DFT-PBEsol run on amorphous InGaZnO4 surface with 6.9 OH groups per nm², band of the wag of SiH2 bonded to N and O (mixed with the scissor of SiH2 bonded to N and O; one mode per cell) at the reacting site before the step O-H* + O-SiH2(NEt2)* → (O)2SiH2* + HNEt2 (earlier: SiH2(NEt2)2 binds at O-H and loses NEt2 as HNEt2), slab model with a cell area of 1.2 nm² (remark: not checked against measurements; one small patch, and a learned potential made the glass) finished: IR intensity per cell from the dynamic dipole normal to the surface = 0.0 km/mol
r2SCAN+rVV10 run on single palladium adatom on the silicon (100)-(2×1) surface with one chlorine atom bonded to every dimer atom (remark: this method missed its lab check on metal adatoms; the adatom is metastable, as it's lower once it enters or rearranges the surface) finished: adsorption energy relative to the free atom (negative = bound) = -3.930 eV
DFT (r2SCAN) run on Be at the Σ5 (210)/[001] symmetric tilt GB in body-centred cubic Mo, one impurity atom per 0.89 nm² (remark: this method missed its lab check) finished: E_seg,min (from a bulk Mo substitutional site, negative if bound) = -1.53 eV
DFT (r2SCAN) run on oxygen diffusion along the coincidence-site-lattice interface between aluminum (111) and titanium-terminated TiN(111), 13:12 surface unit cells, twist angle 16.1°, in-plane strain in TiN of -1.7% and -1.7% (remark: this method missed its lab check; an idealized interface) finished: Q = E_f + E_m along [-101] (E_f = 0 if no defect must form) = 1.08 eV, Q = E_f + E_m along [1-21] (E_f = 0 if no defect must form) = 1.08 eV, minimum activation energy over directions, referenced to bulk diffusion = -0.15 eV, activation energy of the triple product sδD_gb minus that of bulk diffusion (easiest direction) = -0.59 eV
DFT (r2SCAN) run on alpha-quartz silicon(IV) oxide, O-site C adjacent to Si-site Ga, minimum-energy configuration at every charge state (remark: not checked against measurements) finished: Ω_rel at q = 0 = 1.4 Å³
r2SCAN molecular dynamics run on ordered In0.5Ga0.5As, PKA on the As sublattice, CuAu-ordered zinc blende structure, bonded to 2 Ga and 2 In, 144-atom cell at 0 K (remark: not checked against measurements) finished: mean threshold displacement energy for any lasting damage, over 6 random directions = 12.8 eV, minimum threshold displacement energy E_d,min for any permanent damage, over 10 sampled recoil directions = 9.52 eV, mean threshold displacement energy for a Frenkel pair, not necessarily of the struck atom, over 6 random directions = 12.8 eV, minimum threshold displacement energy, TDE, to create a Frenkel pair (struck atom or another) over 10 recoil directions = 9.52 eV
DFT (r2SCAN) run on α-Ga2O3:Sn (R-3c) with Sn_Ga on 3.12% of Ga sites, 1.3×10²¹ cm⁻³, periodically repeated neutral dopants, lattice constants fixed at the undoped r2SCAN values, no SOC (remark: not checked against measurements) finished: Fermi energy measured from the bottom of the conduction band in the dopant-free host with as many added electrons and a uniform neutralizing background = 1.284 eV
r2SCAN+rVV10 run on clean α-Al2O3(0001) slab, surface O atom (bonded to 5 Al; 2.2 Å below the adsorbate-free surface's top heavy atom; one of 2 alike) beside intact adsorbed SnCl4, adsorption density 0.73 nm⁻² (remark: partly dissociated, with a bond stretched by over 18%; at best metastable, as a reacted form is lower) finished: shortest O–Al bond length = 1.87 angstrom, maximum O–Al bond length = 2.08 angstrom
r2SCAN+rVV10 run on B1-phase Zn0.67Mg0.33O with Al occupying 12.5% of the cation sites and 6.25% of the cation sites vacant for charge compensation, σ = 0, single SQS configuration, Zn23Mg16Al6O48 (remark: the same calculation in HSE06 missed its lab check) finished: calculated electronic band gap (counting any defect levels) = 2.68 eV
r2SCAN with semicore states run on amorphous In-Ga-Zn oxide (In:Ga:Zn = 10:1:1), In atom (bonded to 5 O at 2.05 to 2.28 Å), defect-free, quenched sample 5 (remark: such values missed their lab check, which had only other elements; a learned potential made the glass) finished: QCC C_Q for In-115 = 176 MHz
ωB97M-V/SMD//B3LYP-D4 run on scission of the Si–O bond of Si(C6H5)(OH)2-OSiH3, a cluster model of a low-κ film or a silane monolayer, by HF together with H3O⁺ in water, 3 extra explicit H2O, [preassociated etchant] = 1 M, associative mechanism (remark: this method missed its lab check) finished: ΔG‡ component at 25 °C from the electronic energy in vacuum = -67.8 kJ/mol, continuum solvation contribution to the Gibbs energy of activation at 25 °C = 54.5 kJ/mol, contribution of the zero-point energy change to the free energy of activation at 25 °C = 11.3 kJ/mol, finite-temperature enthalpy correction to the Gibbs free energy barrier (without ZPVE) at 25 °C = -0.8 kJ/mol, −TΔ‡S (25 °C) = 56.2 kJ/mol
rev-vdW-DF2 run on the reaction SiBr2I* → SiBrI* + Br* on Si/Ti-terminated C54-TiSi2(131) (axes a < b < c) (remark: this method missed its lab check) finished: activation barrier relative to the adsorbed reactant = 0.13 eV
binary-encounter-Bethe (BEB) theory on G0W0 levels//ωB97X-D3(BJ) run on gaseous S(O)H2, name: dihydridooxosulfur (remark: not checked against measurements) finished: electron energy at which the ionization cross section peaks = 79 eV
r2SCAN on HSE06 geometries run on gallium monophosphide, P-site O adjacent to Ga-site Zn, charge -1, spin 1/2, about Cs symmetry, nucleus: Ga with 3 P at 2.38 to 2.39 Å, with the most spin (remark: this charge is never the stable one; the isotropic part lacks core polarization; in a test radical the isotropic part was over 25% off the all-electron value) finished: gallium-69 contact hyperfine constant = 2130 MHz, ⁶⁹Ga anisotropic hyperfine parameter b (A∥ = a + 2b) = 73.2 MHz
LAK on r2SCAN geometries run on amorphous gallium zinc oxide with an atomic Ga:Zn ratio of 5:1, Ga atom (bonded to 4 O; 3.05 Å from the defect) at interstitial H (charge -1; as a hydroxyl; nearest metals Zn at 2.5 Å, Ga at 2.5 Å, Zn at 2.6 Å, Ga at 2.8 Å and Ga at 3.0 Å) (remark: such values missed their lab check; a learned potential made the glass; metals trap two of the electrons) finished: ⁷¹Ga QCC (C_Q) = -19.0 MHz
ωB97M-V/SMD//B3LYP-D4 with no outer waters run on [La(C10H12N2O8)(H2O)3]⁻ in aqueous solution, roughly capped square antiprismatic, singlet, ligand bound by 2 amine N and 4 carboxyl O; ligand, in any protonation state: ethylenediaminetetraacetate finished: WBI_min(La–O_carboxyl) = 0.27, largest Wiberg index of the La–O bonds to carboxyl donor atoms = 0.37, lowest Wiberg bond order from La to the ligand's amine N = 0.20, highest Wiberg index of the La–N(amine) bonds to the ligand = 0.21, min. La–O(aqua) Wiberg bond order (WBO) = 0.15, WBI_max(La–OH₂) = 0.21
non-spin-polarized r2SCAN+rVV10//rev-vdW-DF2 in VASP run on reaction AlH(CH3)2I* → AlH(CH3)I* + CH3* on θ-CuAl2(101) (remark: the same calculation in rev-vdW-DF2 missed its lab check; these minima needn't be the lowest) finished: E_a (forward, from the last local minimum before the TS) = 0.321 eV, reverse E_a from the product-side minimum next to the TS = 0.667 eV
rev-vdW-DF2 run on reaction Hf(CH3)2Cp2* → Hf(CH2)(CH3)Cp2* + H* on Si-terminated HfSi(210) (axes b < c < a) (remark: this method puts whole depositions too far uphill) finished: ΔE_rxn (species adsorbed separately) = -0.41 eV
HISS run on an O vacancy with added S near the interface of amorphous HfO2 on amorphous SiO2, 0.3 Å into the amorphous HfO2 from interface 1 (remark: one site in one model; a lower structure may be missing; includes a wider rearrangement of the stack; not checked against measurements) finished: energy required to remove the S atom to a free neutral atom at fixed defect charge +2 = 1.63 eV, energy released on binding a free S atom, with the Fermi level at mid-gap of amorphous HfO2 = 3.75 eV
DFT-PBEsol run on cubic titanium(III) nitride [Fm-3m], random distribution of Cu on the Ti sublattice, defect-to-lattice-site ratio 12.0:100, corresponding to 24% of the titanium positions finished: atomic RMSD from ideal lattice sites = 0.19 angstrom, maximum principal strain of any cell against the equal-volume ideal crystal, uncertainty up to 2 percentage points = 1.2 %
RPBE//r2SCAN+rVV10 run on unpassivated Al(111) surface, reaction Me* + H* → CH4 (ligand's removal by adsorbed hydrogen; following CH4 → Me* + H*), 1.10 nm² simulation cell (remark: not checked against measurements) finished: activation energy = 0.95 eV, reverse reaction barrier relative to the adsorbed product state = 2.02 eV
HSE06 on r2SCAN geometries run on amorphous In-Ga-Zn oxide (In:Ga:Zn = 2:1:3), O atom (neighbours Zn at 2.01 Å (which has 4 O), In at 2.13 Å (5 O), In at 2.16 Å (5 O), In at 2.23 Å (5 O); 2.6 Å from the defect) at an O vacancy holding two H (charge 0; as two H on metals; the missing O was bonded to 3 In and 1 Zn; nearest metals In at 2.0 Å, In at 2.1 Å, Zn at 2.5 Å, In at 2.6 Å and Zn at 3.2 Å) (remark: such values missed their lab check; a learned potential made the glass) finished: electric quadrupole coupling constant C_Q of the O-17 nucleus = -3.59 MHz, asymmetry parameter η of the electric field gradient tensor = 0.31
LAK on r2SCAN geometries run on amorphous In-Ga oxide (In:Ga = 2:1), O atom (bonded to 1 In and 2 Ga; 2.96 Å from the defect) at interstitial H (charge +1; as a hydroxyl; nearest metals Ga at 2.4 Å, In at 2.6 Å, Ga at 2.7 Å, In at 2.7 Å and Ga at 2.8 Å) (remark: such values missed their lab check; a learned potential made the glass) finished: electric quadrupole coupling constant C_Q of the O-17 nucleus = 4.98 MHz
DFT-PBEsol run on cubic ruthenium monoaluminide [Pm-3m], kink in the [1-11]-oriented step on the (110) surface, unreconstructed vicinal (6 5 -2), kink separation 8.6 Å, terrace width 8.0 Å, kink Al excess of +0.5 atoms relative to crystal and terraces, Al atom of coordination 7 (neighbours within 3.09 Å) finished: outward relaxation perpendicular to the vicinal surface relative to the bulk-terminated position = -0.18 angstrom, average relative bond-length change Δd/d_bulk = -2.7 %